First-principles data

gallium substituting for aluminum near the interface of amorphous Al2O3 on amorphous InGaZn4O7, 1.0 Å deep in the a-Al2O3 layer measured from interface 2, bonded to 5 O | TASK (remark: one site in one model; shallow levels aren't counted) | stable charge state q for any EF in the a-InGaZn4O7 gap 0.00 e
carbon interstitial near the heterointerface of an amorphous HfO2 film on amorphous InGaZn4O7, 1.1 Å into the amorphous InGaZn4O7 from interface 2, bonded to 3 O at charge +4, bonded to 1 In + 2 O at charge 0 | TASK (remark: one site in one model; shallow levels aren't counted; its depth differs with its charge) | stable charge state q for any EF in the a-InGaZn4O7 gap 4 e